Relaxed structures from a DFT study of RuCp2 adsorbed on Ru(10-15) precovered with 8.9 CO per nm²

They can include metastable forms and reference structures, such as a clean host or a free molecule. Learned potentials proposed many of the starting structures, and made any amorphous part.

A slab (C15O15Ru100), relaxed in rev-vdW-DF2 with the first 50 atoms held:
130
Lattice="14.2115 0 0 -6.4626 11.9131 0 0 0 25" pbc="T T F"
Ru 7.378 0.919 6
Ru 6.086 3.301 6
Ru 4.793 5.684 6
Ru 3.501 8.067 6
Ru 2.208 10.449 6
Ru 0.273 0.148 6.134
Ru -1.02 2.53 6.134
Ru -2.312 4.913 6.134
Ru -3.605 7.296 6.134
Ru -4.897 9.678 6.134
Ru 4.793 1.058 6.803
Ru 3.501 3.441 6.803
Ru 2.208 5.824 6.803
Ru 0.916 8.206 6.803
Ru -0.377 10.589 6.803
Ru 11.899 0.287 6.937
Ru 10.607 2.67 6.937
Ru 9.314 5.053 6.937
Ru 8.022 7.435 6.937
Ru 6.729 9.818 6.937
Ru 2.208 1.198 7.607
Ru 0.916 3.581 7.607
Ru -0.377 5.963 7.607
Ru -1.669 8.346 7.607
Ru -2.962 10.729 7.607
Ru 9.314 0.427 7.741
Ru 8.022 2.81 7.741
Ru 6.729 5.192 7.741
Ru 5.437 7.575 7.741
Ru 4.144 9.957 7.741
Ru -0.377 1.338 8.411
Ru -1.669 3.72 8.411
Ru -2.962 6.103 8.411
Ru -4.254 8.485 8.411
Ru -5.547 10.868 8.411
Ru 6.729 0.567 8.544
Ru 5.437 2.949 8.544
Ru 4.144 5.332 8.544
Ru 2.852 7.714 8.544
Ru 1.559 10.097 8.544
Ru 11.25 1.477 9.214
Ru 9.957 3.86 9.214
Ru 8.665 6.242 9.214
Ru 7.372 8.625 9.214
Ru 6.08 11.008 9.214
Ru 4.144 0.706 9.348
Ru 2.852 3.089 9.348
Ru 1.559 5.471 9.348
Ru 0.267 7.854 9.348
Ru -1.026 10.237 9.348
Ru 8.678 1.625 10.028
Ru 7.383 4.015 10.033
Ru 6.07 6.374 10.012
Ru 4.777 8.765 9.998
Ru 3.487 11.156 10.012
Ru 1.557 0.851 10.12
Ru 0.263 3.217 10.146
Ru -1.037 5.606 10.135
Ru -2.312 7.99 10.135
Ru -3.611 10.366 10.127
Ru 6.068 1.748 10.787
Ru 4.766 4.141 10.75
Ru 3.483 6.523 10.782
Ru 2.198 8.895 10.809
Ru 0.901 11.29 10.773
Ru 13.188 0.974 10.921
Ru 10.575 5.747 10.946
Ru 9.28 8.133 10.934
Ru 8.013 10.514 10.899
Ru 11.878 3.356 10.953
Ru 3.469 1.873 11.625
Ru 2.151 4.26 11.586
Ru 0.871 6.635 11.611
Ru -1.719 11.428 11.579
Ru 6.708 8.274 11.679
Ru -0.418 9.021 11.664
Ru 5.42 10.651 11.684
Ru 10.559 1.091 11.804
Ru 9.27 3.501 11.796
Ru 7.937 5.893 11.775
Ru 0.917 2.018 12.335
Ru -1.674 6.761 12.325
Ru -0.351 4.427 12.384
Ru -3.026 9.122 12.365
Ru -4.314 11.555 12.439
Ru 7.97 1.277 12.499
Ru 6.662 3.616 12.519
Ru 5.339 5.982 12.476
Ru 4.139 8.404 12.508
Ru 2.81 10.779 12.482
Ru 12.593 2.18 13.139
Ru 11.336 4.658 13.247
Ru 9.923 6.909 13.151
Ru 8.594 9.298 13.202
Ru 7.314 11.693 13.193
Ru 4.132 3.761 13.31
Ru 5.434 1.45 13.354
Ru 2.806 6.173 13.358
Ru 1.621 8.588 13.363
C 6.423 9.649 13.385
Ru 0.31 10.969 13.366
C -1.121 9.617 13.588
C 8.481 3.169 13.651
C 8.032 6.388 13.792
C 10.939 1.21 13.873
O 5.554 9.178 14.162
O -2.014 9.235 14.341
C -3.907 11.863 14.275
C -1.326 3.925 14.35
C 1.842 10.23 14.622
C 5.231 2.918 14.822
O 8.597 3.233 14.827
C 3.026 4.754 14.784
C 10.646 5.559 14.836
O 7.38 6.308 14.774
C 6.102 0.18 14.916
O 10.511 0.921 14.927
C 2.436 7.435 14.9
C 13.658 0.203 15.049
C 8.932 9.113 15.069
O 2.781 0.117 15.395
O -0.771 3.984 15.396
O 2.349 10.511 15.645
O 5.558 3.121 15.928
O 2.667 4.448 15.855
O 10.463 5.822 15.955
O 5.986 0.171 16.078
O 2.502 7.548 16.064
O 13.588 0.41 16.181
O 9.108 9.013 16.203

A slab (C15O15Ru100), relaxed in rev-vdW-DF2 with the first 50 atoms held:
130
Lattice="14.2115 0 0 -6.4626 11.9131 0 0 0 25" pbc="T T F"
Ru 7.378 0.919 6
Ru 6.086 3.301 6
Ru 4.793 5.684 6
Ru 3.501 8.067 6
Ru 2.208 10.449 6
Ru 0.273 0.148 6.134
Ru -1.02 2.53 6.134
Ru -2.312 4.913 6.134
Ru -3.605 7.296 6.134
Ru -4.897 9.678 6.134
Ru 4.793 1.058 6.803
Ru 3.501 3.441 6.803
Ru 2.208 5.824 6.803
Ru 0.916 8.206 6.803
Ru -0.377 10.589 6.803
Ru 11.899 0.287 6.937
Ru 10.607 2.67 6.937
Ru 9.314 5.053 6.937
Ru 8.022 7.435 6.937
Ru 6.729 9.818 6.937
Ru 2.208 1.198 7.607
Ru 0.916 3.581 7.607
Ru -0.377 5.963 7.607
Ru -1.669 8.346 7.607
Ru -2.962 10.729 7.607
Ru 9.314 0.427 7.741
Ru 8.022 2.81 7.741
Ru 6.729 5.192 7.741
Ru 5.437 7.575 7.741
Ru 4.144 9.957 7.741
Ru -0.377 1.338 8.411
Ru -1.669 3.72 8.411
Ru -2.962 6.103 8.411
Ru -4.254 8.485 8.411
Ru -5.547 10.868 8.411
Ru 6.729 0.567 8.544
Ru 5.437 2.949 8.544
Ru 4.144 5.332 8.544
Ru 2.852 7.714 8.544
Ru 1.559 10.097 8.544
Ru 11.25 1.477 9.214
Ru 9.957 3.86 9.214
Ru 8.665 6.242 9.214
Ru 7.372 8.625 9.214
Ru 6.08 11.008 9.214
Ru 4.144 0.706 9.348
Ru 2.852 3.089 9.348
Ru 1.559 5.471 9.348
Ru 0.267 7.854 9.348
Ru -1.026 10.237 9.348
Ru 8.672 1.621 10.026
Ru 7.373 4.002 10.021
Ru 6.076 6.388 9.998
Ru 4.785 8.76 9.991
Ru 3.491 11.142 10.002
Ru 1.552 0.846 10.1
Ru -1.026 5.615 10.14
Ru -2.315 7.989 10.136
Ru -3.607 10.368 10.114
Ru 0.272 3.226 10.152
Ru 6.083 1.76 10.768
Ru 4.802 4.121 10.754
Ru 3.474 6.512 10.775
Ru 2.189 8.915 10.769
Ru 0.903 11.289 10.796
Ru 13.185 0.986 10.921
Ru 11.883 3.371 10.948
Ru 10.596 5.754 10.921
Ru 9.303 8.139 10.902
Ru 8.009 10.509 10.907
Ru 3.461 1.886 11.611
Ru 2.185 4.277 11.608
Ru 0.905 6.644 11.624
Ru -0.426 9.014 11.615
Ru -1.726 11.41 11.608
Ru 10.55 1.092 11.724
Ru 7.993 5.903 11.693
Ru 6.712 8.275 11.703
Ru 5.415 10.641 11.704
Ru 9.249 3.496 11.767
Ru -1.702 6.812 12.347
Ru -2.999 9.162 12.327
Ru 0.92 2.034 12.387
Ru -0.343 4.429 12.386
Ru -4.285 11.564 12.438
Ru 7.964 1.247 12.477
Ru 6.653 3.599 12.486
Ru 4.109 8.421 12.544
Ru 2.814 10.782 12.524
Ru 5.426 5.996 12.563
Ru 8.625 9.303 13.144
Ru 12.577 2.186 13.173
Ru 11.252 4.603 13.184
Ru 10.013 7.023 13.156
Ru 7.324 11.686 13.152
Ru 5.452 1.432 13.314
Ru 4.093 3.77 13.291
Ru 2.839 6.133 13.316
Ru 1.528 8.513 13.29
Ru 0.241 10.898 13.351
C 9.379 4.094 13.8
C -0.05 2.983 14.147
C 6.119 6.178 14.324
C 4.593 8.97 14.302
C -3.97 11.902 14.285
C 1.844 11.051 14.505
C 11.372 1.913 14.626
O 8.664 4.011 14.74
C 1.901 7.203 14.788
C -0.874 10.328 14.791
C -2.292 4.975 14.945
C 13.555 0.034 15.028
C 10.194 7.346 15.033
C 8.108 9.257 14.976
C 6.053 1.774 15.093
O 0.464 3.264 15.173
C 3.826 4.092 15.151
O 2.665 0.185 15.411
O 6.521 6.281 15.4
O 4.853 9.271 15.385
O 10.694 1.724 15.541
O 2.396 11.209 15.528
O -1.505 9.962 15.686
O 1.618 7.024 15.917
O -1.882 5.152 16.006
O 7.802 9.157 16.084
O 13.451 0.161 16.17
O 6.416 1.969 16.17
O -3.852 7.507 16.163
O 3.68 4.237 16.287

A slab (C15O15Ru100), relaxed in rev-vdW-DF2 with the first 50 atoms held:
130
Lattice="14.2115 0 0 -6.4626 11.9131 0 0 0 25" pbc="T T F"
Ru 7.378 0.919 6
Ru 6.086 3.301 6
Ru 4.793 5.684 6
Ru 3.501 8.067 6
Ru 2.208 10.449 6
Ru 0.273 0.148 6.134
Ru -1.02 2.53 6.134
Ru -2.312 4.913 6.134
Ru -3.605 7.296 6.134
Ru -4.897 9.678 6.134
Ru 4.793 1.058 6.803
Ru 3.501 3.441 6.803
Ru 2.208 5.824 6.803
Ru 0.916 8.206 6.803
Ru -0.377 10.589 6.803
Ru 11.899 0.287 6.937
Ru 10.607 2.67 6.937
Ru 9.314 5.053 6.937
Ru 8.022 7.435 6.937
Ru 6.729 9.818 6.937
Ru 2.208 1.198 7.607
Ru 0.916 3.581 7.607
Ru -0.377 5.963 7.607
Ru -1.669 8.346 7.607
Ru -2.962 10.729 7.607
Ru 9.314 0.427 7.741
Ru 8.022 2.81 7.741
Ru 6.729 5.192 7.741
Ru 5.437 7.575 7.741
Ru 4.144 9.957 7.741
Ru -0.377 1.338 8.411
Ru -1.669 3.72 8.411
Ru -2.962 6.103 8.411
Ru -4.254 8.485 8.411
Ru -5.547 10.868 8.411
Ru 6.729 0.567 8.544
Ru 5.437 2.949 8.544
Ru 4.144 5.332 8.544
Ru 2.852 7.714 8.544
Ru 1.559 10.097 8.544
Ru 11.25 1.477 9.214
Ru 9.957 3.86 9.214
Ru 8.665 6.242 9.214
Ru 7.372 8.625 9.214
Ru 6.08 11.008 9.214
Ru 4.144 0.706 9.348
Ru 2.852 3.089 9.348
Ru 1.559 5.471 9.348
Ru 0.267 7.854 9.348
Ru -1.026 10.237 9.348
Ru 8.658 1.622 10.008
Ru 7.387 4.011 10.027
Ru 6.082 6.367 10.016
Ru 4.779 8.75 9.998
Ru 3.478 11.147 9.998
Ru 1.564 0.861 10.138
Ru 0.258 3.227 10.148
Ru -1.03 5.615 10.147
Ru -2.313 7.996 10.143
Ru -3.613 10.362 10.118
Ru 6.063 1.758 10.776
Ru 4.778 4.128 10.768
Ru 3.481 6.518 10.782
Ru 2.213 8.906 10.818
Ru 0.895 11.282 10.793
Ru 13.207 0.968 10.911
Ru 11.888 3.356 10.931
Ru 9.298 8.139 10.948
Ru 8.011 10.529 10.915
Ru 10.582 5.734 10.965
Ru 3.473 1.872 11.64
Ru 2.142 4.254 11.6
Ru 0.9 6.633 11.606
Ru -1.725 11.413 11.596
Ru 10.605 1.129 11.668
Ru 6.731 8.266 11.672
Ru -0.409 9.026 11.662
Ru 5.417 10.647 11.661
Ru 9.257 3.459 11.772
Ru 7.942 5.864 11.81
Ru 0.872 2.044 12.348
Ru -0.404 4.395 12.348
Ru -3.014 9.198 12.335
Ru -1.733 6.803 12.386
Ru -4.285 11.561 12.444
Ru 7.931 1.233 12.473
Ru 6.661 3.615 12.48
Ru 5.325 5.963 12.48
Ru 4.184 8.372 12.512
Ru 2.851 10.845 12.52
Ru 9.93 6.966 13.122
Ru 12.585 2.176 13.18
Ru 11.243 4.556 13.183
Ru 8.638 9.313 13.189
Ru 4.139 3.767 13.329
Ru 7.211 11.621 13.266
C 11.546 0.237 13.376
Ru 5.456 1.431 13.358
Ru 2.856 6.163 13.36
Ru 1.632 8.591 13.381
C 6.465 9.524 13.385
Ru 0.309 10.97 13.367
C -0.256 8.098 13.61
C 9.731 3.27 13.795
C 8.197 6.064 13.846
O 5.582 9.044 14.145
O 4.192 11.69 14.135
C -3.922 11.847 14.291
O -1.077 7.592 14.368
C 1.653 10.245 14.734
O 9.288 2.756 14.761
C 5.245 2.877 14.826
C 2.994 4.702 14.778
C 5.964 0.137 14.892
C 11.257 5.339 14.933
O 7.728 5.83 14.901
C 2.519 7.505 14.906
C -1.341 2.684 15
C 9.066 8.774 14.966
C 7.366 11.648 15.171
O 2.741 0.095 15.417
O 2.563 4.42 15.831
O 2.092 10.474 15.795
O 5.561 3.086 15.936
O 5.782 0.03 16.044
O -2.957 5.766 16.005
O -1.134 2.94 16.106
O 2.719 7.569 16.056
O 9.292 8.51 16.07
O 7.4 11.628 16.32

A slab (C15O15Ru100), relaxed in rev-vdW-DF2 with the first 50 atoms held:
130
Lattice="14.2115 0 0 -6.4626 11.9131 0 0 0 25" pbc="T T F"
Ru 7.378 0.919 6
Ru 6.086 3.301 6
Ru 4.793 5.684 6
Ru 3.501 8.067 6
Ru 2.208 10.449 6
Ru 0.273 0.148 6.134
Ru -1.02 2.53 6.134
Ru -2.312 4.913 6.134
Ru -3.605 7.296 6.134
Ru -4.897 9.678 6.134
Ru 4.793 1.058 6.803
Ru 3.501 3.441 6.803
Ru 2.208 5.824 6.803
Ru 0.916 8.206 6.803
Ru -0.377 10.589 6.803
Ru 11.899 0.287 6.937
Ru 10.607 2.67 6.937
Ru 9.314 5.053 6.937
Ru 8.022 7.435 6.937
Ru 6.729 9.818 6.937
Ru 2.208 1.198 7.607
Ru 0.916 3.581 7.607
Ru -0.377 5.963 7.607
Ru -1.669 8.346 7.607
Ru -2.962 10.729 7.607
Ru 9.314 0.427 7.741
Ru 8.022 2.81 7.741
Ru 6.729 5.192 7.741
Ru 5.437 7.575 7.741
Ru 4.144 9.957 7.741
Ru -0.377 1.338 8.411
Ru -1.669 3.72 8.411
Ru -2.962 6.103 8.411
Ru -4.254 8.485 8.411
Ru -5.547 10.868 8.411
Ru 6.729 0.567 8.544
Ru 5.437 2.949 8.544
Ru 4.144 5.332 8.544
Ru 2.852 7.714 8.544
Ru 1.559 10.097 8.544
Ru 11.25 1.477 9.214
Ru 9.957 3.86 9.214
Ru 8.665 6.242 9.214
Ru 7.372 8.625 9.214
Ru 6.08 11.008 9.214
Ru 4.144 0.706 9.348
Ru 2.852 3.089 9.348
Ru 1.559 5.471 9.348
Ru 0.267 7.854 9.348
Ru -1.026 10.237 9.348
Ru 8.679 1.623 10.025
Ru 7.378 4.002 10.013
Ru 6.08 6.383 9.996
Ru 4.789 8.768 10.014
Ru 3.51 11.153 10.039
Ru 1.562 0.857 10.119
Ru 0.252 3.224 10.143
Ru -1.02 5.609 10.149
Ru -2.314 7.985 10.129
Ru -3.609 10.38 10.114
Ru 6.071 1.757 10.803
Ru 4.783 4.127 10.764
Ru 3.487 6.52 10.777
Ru 2.189 8.9 10.795
Ru 0.919 11.283 10.782
Ru 11.881 3.372 10.93
Ru 10.595 5.752 10.907
Ru 9.289 8.137 10.898
Ru 7.991 10.51 10.935
Ru 13.182 0.974 10.952
Ru 3.483 1.883 11.636
Ru 2.155 4.253 11.567
Ru 0.872 6.646 11.645
Ru -0.416 9.019 11.6
Ru 7.997 5.902 11.688
Ru 6.719 8.245 11.708
Ru -1.705 11.41 11.652
Ru 10.544 1.111 11.784
Ru 9.251 3.504 11.762
Ru 5.386 10.612 11.809
Ru 0.927 2.052 12.34
Ru -0.373 4.404 12.348
Ru -1.709 6.783 12.336
Ru -3.048 9.148 12.35
Ru -4.305 11.582 12.429
Ru 7.946 1.268 12.468
Ru 6.683 3.611 12.475
Ru 5.441 6.02 12.547
Ru 4.095 8.375 12.499
Ru 2.799 10.736 12.478
Ru 9.974 6.972 13.142
Ru 7.377 11.69 13.123
Ru 12.596 2.18 13.166
Ru 11.274 4.596 13.18
Ru 8.63 9.299 13.154
Ru 5.488 1.446 13.293
Ru 2.843 6.165 13.298
Ru 4.115 3.746 13.369
Ru 1.547 8.481 13.378
Ru 0.351 10.987 13.37
C -1.456 10.284 13.574
C 10.784 1.435 13.841
C 9.421 4.14 13.84
C 5.734 10.71 13.861
C 2.41 0.11 14.263
C 6.109 6.302 14.307
O -2.263 9.734 14.317
C 3.059 7.77 14.621
O 10.2 1.248 14.846
O 8.697 4.036 14.768
C 3.09 4.739 14.79
C 0.335 8.095 14.802
C -0.779 1.806 14.851
C 5.021 2.803 14.853
C -2.149 4.675 14.924
O 5.278 10.454 14.916
C 10.086 7.118 15.045
C 8.308 9.479 15.024
C 0.837 11.285 15.19
O 2.565 0.355 15.382
O 6.488 6.463 15.384
O -0.35 7.826 15.691
O 3.548 7.992 15.67
O -0.327 1.616 15.9
O 2.658 4.681 15.88
O 5.285 2.658 15.989
O -1.702 4.762 15.983
O 10.181 7.163 16.192
O 8.091 9.586 16.152
O 1.121 11.463 16.292

A slab (C25H10O15Ru101), relaxed in rev-vdW-DF2 with the first 50 atoms held:
151
Lattice="14.2115 0 0 -6.4626 11.9131 0 0 0 27.5" pbc="T T F"
Ru 7.378 0.919 6
Ru 6.086 3.301 6
Ru 4.793 5.684 6
Ru 3.501 8.067 6
Ru 2.208 10.449 6
Ru 0.273 0.148 6.134
Ru -1.02 2.53 6.134
Ru -2.312 4.913 6.134
Ru -3.605 7.296 6.134
Ru -4.897 9.678 6.134
Ru 4.793 1.058 6.803
Ru 3.501 3.441 6.803
Ru 2.208 5.824 6.803
Ru 0.916 8.206 6.803
Ru -0.377 10.589 6.803
Ru 11.899 0.287 6.937
Ru 10.607 2.67 6.937
Ru 9.314 5.053 6.937
Ru 8.022 7.435 6.937
Ru 6.729 9.818 6.937
Ru 2.208 1.198 7.607
Ru 0.916 3.581 7.607
Ru -0.377 5.963 7.607
Ru -1.669 8.346 7.607
Ru -2.962 10.729 7.607
Ru 9.314 0.427 7.741
Ru 8.022 2.81 7.741
Ru 6.729 5.192 7.741
Ru 5.437 7.575 7.741
Ru 4.144 9.957 7.741
Ru -0.377 1.338 8.41
Ru -1.669 3.72 8.41
Ru -2.962 6.103 8.41
Ru -4.254 8.485 8.41
Ru -5.547 10.868 8.41
Ru 6.729 0.567 8.544
Ru 5.437 2.949 8.544
Ru 4.144 5.332 8.544
Ru 2.852 7.714 8.544
Ru 1.559 10.097 8.544
Ru 11.25 1.477 9.214
Ru 9.957 3.86 9.214
Ru 8.665 6.242 9.214
Ru 7.372 8.625 9.214
Ru 6.08 11.008 9.214
Ru 4.144 0.706 9.348
Ru 2.852 3.089 9.348
Ru 1.559 5.471 9.348
Ru 0.267 7.854 9.348
Ru -1.026 10.237 9.348
Ru 8.688 1.622 10.018
Ru 7.376 3.997 9.994
Ru 6.077 6.379 10.013
Ru 4.781 8.763 10.007
Ru 3.505 11.163 10.009
Ru 1.559 0.839 10.105
Ru 0.273 3.232 10.126
Ru -1.019 5.608 10.128
Ru -2.32 8.002 10.115
Ru -3.606 10.369 10.107
Ru 6.079 1.762 10.791
Ru 4.793 4.135 10.779
Ru 3.48 6.509 10.817
Ru 2.185 8.892 10.791
Ru 0.896 11.296 10.793
Ru 13.175 0.961 10.92
Ru 11.888 3.384 10.899
Ru 10.562 5.769 10.912
Ru 9.292 8.115 10.918
Ru 7.977 10.473 10.93
Ru 3.481 1.869 11.582
Ru 2.19 4.258 11.646
Ru 0.893 6.654 11.647
Ru -0.405 9.051 11.606
Ru 9.285 3.499 11.735
Ru 8.002 5.857 11.672
Ru 6.686 8.281 11.726
Ru 5.424 10.637 11.688
Ru -1.708 11.412 11.661
Ru 10.565 1.115 11.804
Ru 0.873 1.983 12.324
Ru -4.362 11.524 12.32
Ru -0.374 4.406 12.364
Ru -1.675 6.822 12.42
Ru -3.037 9.156 12.428
Ru 8.012 1.252 12.465
Ru 6.758 3.652 12.537
Ru 5.47 6.042 12.529
Ru 4.134 8.384 12.495
Ru 2.868 10.773 12.53
Ru 11.25 4.596 13.136
Ru 12.592 2.171 13.173
Ru 9.879 6.887 13.178
Ru 8.586 9.367 13.203
Ru 7.351 11.693 13.153
C 3.833 0.385 13.445
Ru 5.488 1.408 13.381
Ru 4.212 3.837 13.355
Ru 1.653 8.597 13.411
Ru 0.35 11.003 13.389
C 2.377 3.154 13.502
Ru 2.93 6.197 13.488
C -0.191 7.41 13.522
C 10.831 1.504 13.873
Ru 7.467 7.001 13.977
C 8.424 3.337 14.107
C 3.894 10.688 14.125
C -2.567 6.401 14.24
C -2.446 9.426 14.211
O 2.943 0.083 14.252
H 8.574 2.269 14.343
O 1.619 2.594 14.291
C -1.351 3.867 14.316
C 9.577 4.246 14.438
C 13.423 1.258 14.719
C 7.234 3.917 14.683
C 4.424 5.269 14.745
O 0.129 7.589 14.69
C 3.136 7.867 14.678
C 6.67 0.629 14.823
O 10.316 1.409 14.933
C 4.569 2.492 14.89
C 1.212 10.041 14.917
C 7.388 9.998 14.929
C 8.96 5.469 15.024
C 1.924 5.604 15.034
H 6.756 10.898 15.051
H 10.239 3.762 15.183
C 7.55 5.223 15.236
O 4.423 10.669 15.158
H 6.556 3.297 15.259
C 6.758 8.705 15.262
O -2.106 9.588 15.304
O -0.907 4.18 15.37
O -2.415 6.613 15.405
H 5.684 8.585 15.394
C 8.768 9.933 15.366
H -4.764 10.773 15.48
O 3.592 8.113 15.742
O 4.784 5.502 15.847
H 9.547 6.018 15.76
O 7.061 0.843 15.914
O -0.495 1.197 15.851
C 8.999 8.633 15.861
O 4.296 2.37 16.023
C 7.742 7.921 15.951
O 1.524 5.291 16.061
H 7.028 5.508 16.147
O 1.347 10.022 16.078
H -4.259 8.28 16.254
H 7.533 7.21 16.747

A slab (C25H10O15Ru101), relaxed in rev-vdW-DF2 with the first 50 atoms held:
151
Lattice="14.2115 0 0 -6.4626 11.9131 0 0 0 27.5" pbc="T T F"
Ru 7.378 0.919 6
Ru 6.086 3.301 6
Ru 4.793 5.684 6
Ru 3.501 8.067 6
Ru 2.208 10.449 6
Ru 0.273 0.148 6.134
Ru -1.02 2.53 6.134
Ru -2.312 4.913 6.134
Ru -3.605 7.296 6.134
Ru -4.897 9.678 6.134
Ru 4.793 1.058 6.803
Ru 3.501 3.441 6.803
Ru 2.208 5.824 6.803
Ru 0.916 8.206 6.803
Ru -0.377 10.589 6.803
Ru 11.899 0.287 6.937
Ru 10.607 2.67 6.937
Ru 9.314 5.053 6.937
Ru 8.022 7.435 6.937
Ru 6.729 9.818 6.937
Ru 2.208 1.198 7.607
Ru 0.916 3.581 7.607
Ru -0.377 5.963 7.607
Ru -1.669 8.346 7.607
Ru -2.962 10.729 7.607
Ru 9.314 0.427 7.741
Ru 8.022 2.81 7.741
Ru 6.729 5.192 7.741
Ru 5.437 7.575 7.741
Ru 4.144 9.957 7.741
Ru -0.377 1.338 8.41
Ru -1.669 3.72 8.41
Ru -2.962 6.103 8.41
Ru -4.254 8.485 8.41
Ru -5.547 10.868 8.41
Ru 6.729 0.567 8.544
Ru 5.437 2.949 8.544
Ru 4.144 5.332 8.544
Ru 2.852 7.714 8.544
Ru 1.559 10.097 8.544
Ru 11.25 1.477 9.214
Ru 9.957 3.86 9.214
Ru 8.665 6.242 9.214
Ru 7.372 8.625 9.214
Ru 6.08 11.008 9.214
Ru 4.144 0.706 9.348
Ru 2.852 3.089 9.348
Ru 1.559 5.471 9.348
Ru 0.267 7.854 9.348
Ru -1.026 10.237 9.348
Ru 8.669 1.625 10.004
Ru 7.374 3.996 9.992
Ru 6.081 6.379 10.011
Ru 4.783 8.767 10.003
Ru 3.496 11.155 9.981
Ru 1.565 0.85 10.108
Ru 0.267 3.23 10.112
Ru -1.024 5.613 10.112
Ru -2.32 8.007 10.112
Ru -3.592 10.374 10.105
Ru 6.089 1.752 10.792
Ru 4.775 4.125 10.802
Ru 3.494 6.522 10.803
Ru 2.186 8.895 10.787
Ru 0.898 11.3 10.797
Ru 13.151 0.977 10.896
Ru 11.869 3.351 10.895
Ru 10.564 5.76 10.921
Ru 9.288 8.112 10.919
Ru 7.998 10.492 10.921
Ru -0.391 9.036 11.637
Ru 10.589 1.125 11.683
Ru 3.488 1.886 11.66
Ru 9.282 3.491 11.75
Ru 2.22 4.268 11.675
Ru 8.011 5.859 11.674
Ru 0.912 6.655 11.665
Ru 6.692 8.304 11.708
Ru 5.408 10.651 11.668
Ru -1.688 11.417 11.679
Ru -4.332 11.512 12.308
Ru 0.887 1.981 12.393
Ru -0.391 4.416 12.419
Ru -1.702 6.833 12.413
Ru -3.056 9.161 12.441
Ru 8.059 1.255 12.471
Ru 6.726 3.676 12.534
Ru 5.466 6.037 12.54
Ru 4.146 8.404 12.47
Ru 2.909 10.811 12.533
Ru 11.242 4.624 13.121
Ru 7.322 11.656 13.107
Ru 9.862 6.897 13.185
Ru 8.579 9.389 13.192
Ru 12.524 2.17 13.253
C 3.902 0.371 13.435
C 2.311 2.784 13.447
Ru 4.278 3.885 13.379
Ru 3.052 6.283 13.439
Ru 1.695 8.64 13.434
Ru 0.376 11.011 13.377
Ru 5.527 1.445 13.507
C 1.054 5.234 13.457
C -0.297 7.691 13.457
Ru 7.416 7.075 13.962
C 8.592 3.439 14.118
O 2.998 0.042 14.225
C -2.546 6.414 14.234
C 3.804 10.916 14.193
C 0.086 1.393 14.276
H 8.844 2.394 14.346
C -1.137 3.893 14.302
C -2.573 9.419 14.258
C 9.642 4.424 14.492
O 2.668 3.022 14.595
C 7.322 3.946 14.619
O 1.418 5.431 14.612
O 0.061 7.763 14.629
C 7.109 0.641 14.651
C 3.091 7.881 14.746
C 11.45 1.793 14.754
C 4.346 5.369 14.778
C 1.192 10.029 14.933
C 7.342 10.084 14.866
C 8.931 5.613 15.042
H 6.77 11.043 14.993
H 6.7 3.289 15.217
C 7.528 5.277 15.183
C 6.625 8.829 15.187
O 4.284 10.904 15.248
C 4.995 1.966 15.258
H 10.346 4.029 15.252
H 5.543 8.767 15.264
O 0.436 1.417 15.414
O -0.937 4.152 15.439
O -2.409 6.622 15.401
O -2.277 9.569 15.365
C 8.694 9.944 15.379
H -4.8 10.751 15.506
O 7.658 0.927 15.663
O 10.867 1.707 15.75
H 9.45 6.181 15.812
O 3.518 8.117 15.821
O 4.646 5.467 15.917
C 8.812 8.655 15.936
C 7.519 8.01 15.953
H 6.947 5.522 16.072
O 1.263 10.038 16.1
O 4.748 2.107 16.376
H 9.721 8.268 16.395
H 7.214 7.304 16.724
